Computed values

crystal & system & method & mean bond length from Ce to F [Å] & mean bond length from Ce to hydroxide [Å] & mean bond length from Ce to water [Å] & number of hydrogen bonds donated to the outer waters & number of hydrogen bonds accepted from the outer waters \\
\hline
[CeF2(OH)(H2O)4]+ (solvent: water) & monocapped trigonal prism, 2S+1 = 1 & B3LYP-D4/C-PCM with 12 explicit outer waters & 2.125 & 2.158 & 2.502 & 9 & 3 \\